DFT results

According to PBE, Al1 Ga2 N4 Sc1 (P3m1, #156) ((0001)-plane biaxial strain: +3.6%, cell clamped out of plane) has a mean electron effective mass of 0.20 electron masses.
According to LDA, Ge1 O8 Sn3 (C2/m, #12) has a mean electron effective mass of 0.16 electron masses.
According to RPBE, Cu1 Ga1 S1 Se1 (Cc, #9) has a mean electron effective mass of 0.08 electron masses.
At the PBEsol level, O8 Si1 Sn1 Zn4 (I-4, #82) (at the lattice parameters of Zn4GeSiO8) shows a mean electron effective mass of 0.26 electron masses.
At the PBEsol level, Al2 As5 Ga4 P1 (Cm, #8) ((100) in-plane biaxial strain of +3%) shows a mean electron effective mass of 0.05 electron masses.
At the r²SCAN level, Al1 B1 N2 (Pmc21, #26) shows a mean electron effective mass of 0.67 electron masses.
At the PBE level, Mg1 S1 Se1 Zn1 (P3m1, #156) ((0001) in-plane biaxial strain of +2%) shows a mean electron effective mass of 0.20 electron masses.
According to PBEsol, anatase titanium dioxide ((100) in-plane biaxial strain of +1.5%) has a mean electron effective mass of 0.59 electron masses. Measurements on unstrained TiO2 (anatase, I41/amd) find an electron mass of 1 m_e (smallest effective mass, slightly oxygen-deficient).
At the r²SCAN+D3(BJ) level, S4 Se2 Sn3 (Cm, #8) ((001) in-plane biaxial strain of -1.5%) (remark: doubtful) shows a mean electron effective mass of 0.39 electron masses.
According to PBE, La2YLuO6 (Pm) has a mean electron effective mass of 1.35 electron masses.
At the SCAN level, ScZnAlO4 (R3m) shows a mean electron effective mass of 0.42 electron masses.
At the PBE level, zinc-blende aluminum phosphide (uniaxially strained by +3.6% along [110], zero transverse strain) (remark: doubtful: the result may have an error that comes from the set-up or the analysis) shows a mean electron effective mass of 0.35 electron masses.
At the GFN1-xTB (tight binding) level, Ge1 Si3 (Pmm2, #25) (remark: doubtful: the gap is so narrow that the bands may be inverted) shows a mean electron effective mass of 0.33 electron masses.
According to PBE, sodium bismuth titanate (I-42m, #121) (remark: doubtful) has a mean electron effective mass of 0.84 electron masses.
According to PBEsol, K2 Nb1 O6 Ta1 (P4mm, #99) (remark: doubtful) has a mean electron effective mass of 0.40 electron masses.
At the PBEsol+D3 level, Mg3H4O5 (P-3m1) (+0.8% uniaxial strain along [1-100]) shows a mean electron effective mass of 0.41 electron masses.